* Hf4TaN5 (I4/mmm): DFT (PBE) mass density 13.96 g/cm³, mean nearest-neighbour (NN) spacing 2.241 Å, unit cell dimension a 3.187 Å, cell length c 22.59 Å, average distance from the Ta site to its 6 nearest neighbors 2.256 Å